Calculated properties

HCOOH(ads) → HCOO(ads) + H(ads) on Rh(111) at a PF$_3$ precoverage of 3.0 nm⁻², 1.01 nm² cell by r2SCAN+rVV10//rev-vdW-DF2 (remark: the same calculation in rev-vdW-DF2 missed its lab check on clean surfaces' barriers; the slab's lower magnetic state isn't used) -> E$_{TS}$ − E$_{IS}$, with the adsorbed reactant as initial state 0.44 eV, activation barrier for the back reaction starting from separately adsorbed products 1.19 eV
acac ligand detachment from Ir(acac)3* to give Ir(acac)2* + acac* on Ir(111) with B preadsorbed at 23.0 × 10¹⁴ atoms/cm², 1.61 nm² cell, acac: acetylacetonate by optB88-vdW//rev-vdW-DF2 (remark: the same calculation in rev-vdW-DF2 missed its lab check on clean surfaces' barriers; the layer has a lower arrangement that the search missed; the search may have missed a lower arrangement of the layer; the path may rise further; only an estimate, as no saddle converged) -> E$_{TS}$ − E$_{IS}$, with the adsorbed reactant as initial state 1.51 eV, transition-state energy relative to the gas-phase reactant -0.63 eV
reaction CoCp(CO)2* → Co(CO)2* + (Cp)* on Si-terminated CoSi2(111) precovered with 8.1 H per nm², 1.49 nm² cell by RPBE//rev-vdW-DF2 (remark: the layer has a lower arrangement that the search missed; DFT didn't follow the whole path; the reactant is unbound in this method, so this means little) -> E$_{TS}$ − E$_{IS}$, with the adsorbed reactant as initial state 0.80 eV
the reaction CH3CH2I* → C2H5* + I* on Ru(0001) precovered with 2.9 tmm per nm², 1.02 nm² cell, tmm: trimethylenemethane by r2SCAN+rVV10//rev-vdW-DF2 (remark: the same calculation in rev-vdW-DF2 missed its lab check on clean surfaces' barriers) -> E$_{TS}$ − E$_{IS}$, with the adsorbed reactant as initial state 0.70 eV, activation barrier for the back reaction starting from separately adsorbed products 2.62 eV, transition-state energy relative to the gas-phase reactant 0.29 eV
elementary step CH$_3$CC* → CH$_2$CC* + H* at the Al/Ru-terminated (110) surface of RuAl by optB88-vdW//rev-vdW-DF2 (remark: the same calculation in rev-vdW-DF2 missed its lab check) -> E$_{TS}$ − E$_{IS}$, with the adsorbed reactant as initial state 0.86 eV
surface reaction CH$_3$OH(ads) → CH$_3$(ads) + OH(ads) on C$_6$H$_6$-covered Mo(110) (1.7 C$_6$H$_6$ per nm²), 1.75 nm² cell by RPBE//rev-vdW-DF2 (remark: the program warned about an electronic state) -> E$_{TS}$ − E$_{IS}$, with the adsorbed reactant as initial state 0.97 eV, activation barrier for the back reaction starting from separately adsorbed products 2.41 eV
reaction Mo((CH3)3CN)2(N(CH3)2)2* → Mo((CH3)3CN)(N(CH3)2)2* + (CH3)3CN* on Mo/Si-terminated tetragonal MoSi2(110) by rev-vdW-DF2 (remark: this method missed its lab check) -> E$_{TS}$ − E$_{IS}$, with the adsorbed reactant as initial state 0.50 eV, transition-state energy relative to the gas-phase reactant -2.69 eV
reaction Ni(tmeda)Cl2* → NiCl2* + tmeda* on Ni/Si-terminated NiSi(111) precovered with 7.8 Ni per nm², 1.54 nm² cell, tmeda: tetramethylethylenediamine by r2SCAN+rVV10//rev-vdW-DF2 (remark: the same calculation in rev-vdW-DF2 missed its lab check on clean surfaces' barriers; an adsorbed state may be short-lived; it may split as it lands; the path may rise further; only an estimate, as no saddle converged; may be bound too weakly, as this method favours another spin) -> E$_{TS}$ − E$_{IS}$, with the adsorbed reactant as initial state 0.34 eV